{"compound": "hexagonal PtAu", "space_group": "P6₃/mmc", "expt.": "Au0.5Pt0.5 (alloy): resistivity 43.5 μΩ cm (quenched single-phase solid solution, approximate maximum near 50% Au)", "method": "r2SCAN", "ρab (phonon-limited, 300 K) [micro-ohm cm]": 5.839, "phonon resistivity ρph parallel to c at T = 300 K [micro-ohm cm]": 5.546, "dimensionless electron–phonon coupling λel-ph": 0.260, "conduction-electron mean free path at 300 K [nm]": 17.46}
{"compound": "tetragonal MoNbCu₃Al₃", "space_group": "P4mm", "method": "r2SCAN", "ρab (phonon-limited, 300 K) [micro-ohm cm]": 65.30, "phonon resistivity ρph parallel to c at T = 300 K [micro-ohm cm]": 93.26, "dimensionless electron–phonon coupling λel-ph": 0.719, "conduction-electron mean free path at 300 K [nm]": 2.036}
{"compound": "trigonal ZrMoCN", "space_group": "P31m", "method": "r2SCAN", "ρab (phonon-limited, 300 K) [micro-ohm cm]": 142.2, "phonon resistivity ρph parallel to c at T = 300 K [micro-ohm cm]": 142.9, "dimensionless electron–phonon coupling λel-ph": 1.012, "conduction-electron mean free path at 300 K [nm]": 1.510}
{"compound": "rhombohedral BaPt₃", "space_group": "R3̄m", "method": "r2SCAN", "ρab (phonon-limited, 300 K) [micro-ohm cm]": 8.910, "phonon resistivity ρph parallel to c at T = 300 K [micro-ohm cm]": 142.4, "dimensionless electron–phonon coupling λel-ph": 0.341, "conduction-electron mean free path at 300 K [nm]": 11.45}
{"compound": "rhombohedral Sc₂MoAl₃", "space_group": "R3̄m", "method": "r2SCAN", "ρab (phonon-limited, 300 K) [micro-ohm cm]": 38.80, "phonon resistivity ρph parallel to c at T = 300 K [micro-ohm cm]": 41.80, "dimensionless electron–phonon coupling λel-ph": 0.438, "conduction-electron mean free path at 300 K [nm]": 3.949}
{"compound": "tetragonal Ti₂ZnGa", "space_group": "P4/mmm", "method": "r2SCAN", "ρab (phonon-limited, 300 K) [micro-ohm cm]": 19.51, "phonon resistivity ρph parallel to c at T = 300 K [micro-ohm cm]": 42.70, "dimensionless electron–phonon coupling λel-ph": 0.379, "conduction-electron mean free path at 300 K [nm]": 4.910}
{"compound": "rhombohedral Hf₃N₂", "space_group": "R3m", "method": "r2SCAN", "ρab (phonon-limited, 300 K) [micro-ohm cm]": 90.78, "phonon resistivity ρph parallel to c at T = 300 K [micro-ohm cm]": 65.98, "dimensionless electron–phonon coupling λel-ph": 0.730, "conduction-electron mean free path at 300 K [nm]": 2.720}
{"compound": "rhombohedral Ti₂SbS", "space_group": "R3m", "method": "r2SCAN", "ρab (phonon-limited, 300 K) [micro-ohm cm]": 30.88, "phonon resistivity ρph parallel to c at T = 300 K [micro-ohm cm]": 29.40, "dimensionless electron–phonon coupling λel-ph": 0.443, "conduction-electron mean free path at 300 K [nm]": 4.712}